Computed values

When BaThBr6 [Pmma] (at 300 K) is calculated with r2SCAN+rVV10, the median heat-carrier MFP is 21 nm, the v_median of heat-carrying phonons is 1.5 km s⁻¹ and the median lifetime of heat-carrying phonons is 11 ps.
When In₂GeS [I-42d] (300 K) is calculated with r2SCAN+rVV10, the median heat-carrier MFP is 120 nm, the v_median of heat-carrying phonons is 1.9 km s⁻¹ and the median lifetime of heat-carrying phonons is 62 ps.
When CuAs₂O₆ [C2/m] (600 K) is calculated with DFT-r2SCAN, the median heat-carrier MFP is 16 nm, the v_median of heat-carrying phonons is 3.9 km s⁻¹ and the median lifetime of heat-carrying phonons is 3.9 ps.
When BaGd₂Te₄ [Pnma] (600 K) is calculated with r2SCAN+rVV10, the median heat-carrier MFP is 12 nm, the v_median of heat-carrying phonons is 1.5 km s⁻¹ and the median lifetime of heat-carrying phonons is 7.1 ps.
We ran DFT-r2SCAN on Mg₂Sn₃O₈ [P6₃mc] (600 K) and found that its median heat-carrier MFP is 42 nm, its v_median of heat-carrying phonons is 3.2 km s⁻¹ and its median lifetime of heat-carrying phonons is 11 ps.
We ran DFT-r2SCAN on Er₂O₂S [P-3m1] (300 K) and found that its median heat-carrier MFP is 59 nm, its v_median of heat-carrying phonons is 2.6 km s⁻¹ and its median lifetime of heat-carrying phonons is 23 ps.
When Ba₂MgBiAs [Cmc2₁] (600 K) is calculated with r2SCAN+rVV10, the median heat-carrier MFP is 14 nm, the v_median of heat-carrying phonons is 1.5 km s⁻¹ and the median lifetime of heat-carrying phonons is 8.0 ps.
We ran DFT-r2SCAN on Ba₂Y(CO₃)₂F₃ [Pbcn] (300 K) and found that its median heat-carrier MFP is 20 nm, its v_median of heat-carrying phonons is 2.4 km s⁻¹ and its median lifetime of heat-carrying phonons is 7.7 ps.
We ran DFT-r2SCAN on CaPtIrO₆ [P-31c] (300 K) and found that its median heat-carrier MFP is 35 nm, its v_median of heat-carrying phonons is 2.4 km s⁻¹ and its median lifetime of heat-carrying phonons is 15 ps.
When K₃Au₃As₂ [R-3m] (300 K) is calculated with r2SCAN+rVV10, the median heat-carrier MFP is 13 nm, the v_median of heat-carrying phonons is 1.3 km s⁻¹ and the median lifetime of heat-carrying phonons is 9.5 ps.
When YBiTe₃ [R3m] (300 K) is calculated with r2SCAN+rVV10, the median heat-carrier MFP is 36 nm, the v_median of heat-carrying phonons is 1.4 km s⁻¹ and the median lifetime of heat-carrying phonons is 23 ps.
We ran DFT-r2SCAN on Mg4SnSi [R-3m] (at 600 K) and found that its median heat-carrier MFP is 15 nm, its v_median of heat-carrying phonons is 2.8 km s⁻¹ and its median lifetime of heat-carrying phonons is 5.2 ps.
When Rb₂TiP₂ [Ibam] (300 K) is calculated with r2SCAN+rVV10, the median heat-carrier MFP is 9.0 nm, the v_median of heat-carrying phonons is 2.6 km s⁻¹ and the median lifetime of heat-carrying phonons is 3.1 ps.
When K2ZrGe2O7 [C2/c] (at 300 K) is calculated with DFT-r2SCAN, the median heat-carrier MFP is 7.9 nm, the v_median of heat-carrying phonons is 2.6 km s⁻¹ and the median lifetime of heat-carrying phonons is 3.4 ps.
When monoclinic ZrO₂ [P2₁/c] (600 K) is calculated with DFT-r2SCAN, the median heat-carrier MFP is 9.5 nm, the v_median of heat-carrying phonons is 3.6 km s⁻¹ and the median lifetime of heat-carrying phonons is 2.5 ps.
We ran r2SCAN+rVV10 on Cu3TaTe3Se [R3m] (at 600 K) and found that its median heat-carrier MFP is 42 nm, its v_median of heat-carrying phonons is 1.7 km s⁻¹ and its median lifetime of heat-carrying phonons is 21 ps.
When CuMg₃₀AlO₃₂ [P4/mmm] (300 K) is calculated with DFT-r2SCAN, the median heat-carrier MFP is 150 nm, the v_median of heat-carrying phonons is 5.9 km s⁻¹ and the median lifetime of heat-carrying phonons is 28 ps.
We ran r2SCAN+U on langasite-type Sr₃Fe₃TaSi₂O₁₄ (300 K) and found that its median heat-carrier MFP is 2.9 nm, its v_median of heat-carrying phonons is 2.0 km s⁻¹ and its median lifetime of heat-carrying phonons is 1.7 ps.
When melilite-type Ba₂CoGe₂O₇ (300 K) is calculated with r2SCAN+U, the median heat-carrier MFP is 39 nm, the v_median of heat-carrying phonons is 2.3 km s⁻¹ and the median lifetime of heat-carrying phonons is 16 ps.
We ran DFT-r2SCAN on Nd2Ti2O5S2 [I4/mmm] (at 300 K) and found that its median heat-carrier MFP is 14 nm, its v_median of heat-carrying phonons is 3.1 km s⁻¹ and its median lifetime of heat-carrying phonons is 4.7 ps.
When Cs₂NaErF₆ [Fm-3m] (300 K) is calculated with DFT-r2SCAN, the median heat-carrier MFP is 17 nm, the v_median of heat-carrying phonons is 1.8 km s⁻¹ and the median lifetime of heat-carrying phonons is 7.4 ps.
We ran DFT-r2SCAN on AgCoCr₄Se₈ [F-43m] (600 K) and found that its median heat-carrier MFP is 51 nm, its v_median of heat-carrying phonons is 2.1 km s⁻¹ and its median lifetime of heat-carrying phonons is 18 ps.
When Cu₂In₂TeS₃ [C2] (300 K) is calculated with DFT-r2SCAN, the median heat-carrier MFP is 140 nm, the v_median of heat-carrying phonons is 2.3 km s⁻¹ and the median lifetime of heat-carrying phonons is 64 ps.
We ran DFT-r2SCAN on Tb2S3 [Pnma] (at 600 K) and found that its median heat-carrier MFP is 12 nm, its v_median of heat-carrying phonons is 2.4 km s⁻¹ and its median lifetime of heat-carrying phonons is 5.0 ps.